DFT results

Crystal & Case & Theory & Remark & Result \\
\hline
an isolated pair of neutral Si and Mo atoms & lowest electronic state found & scalar-relativistic r2SCAN & - & E(next) − E(lowest) for the electron configurations found at R = 1.1 Å 0.48 eV; E(next) − E(lowest) for the electron configurations found at R = 1.2 Å 0.53 eV; E(next) − E(lowest) for the electron configurations found at R = 1.3 Å 0.13 eV; E(next) − E(lowest) for the electron configurations found at R = 1.4 Å 0.31 eV; E(next) − E(lowest) for the electron configurations found at R = 1.5 Å 0.28 eV; E(next) − E(lowest) for the electron configurations found at R = 1.6 Å 0.20 eV \\
non-crystalline In–Ga–Zn oxide with [In]:[Ga]:[Zn] = 10:1:1 & In atom (neighbours O at 2.04, 2.06, 2.07, 2.21 and 2.23 Å; nearest metal In at 3.08 Å; 4.57 Å from the defect) at an O vacancy (charge +1; the missing O was bonded to 3 In; nearest metals In at 1.7 Å, In at 2.2 Å, In at 2.3 Å, In at 3.2 Å and In at 3.6 Å) & r²SCAN & not checked against measurements; a learned potential made the glass; this method's Ga and In couplings were 30 to 70% too small in two measured radicals; the isotropic part lacks core polarization; this form is never the stable one in HSE06 & isotropic hyperfine constant A_iso of ¹¹⁵In 49.4 MHz; A_min(¹¹⁵In) (hyperfine principal value of smallest magnitude) 45.7 MHz; principal ¹¹⁵In hyperfine coupling constant of intermediate magnitude 46.4 MHz; largest-magnitude eigenvalue of the In-115 hyperfine matrix 56.3 MHz \\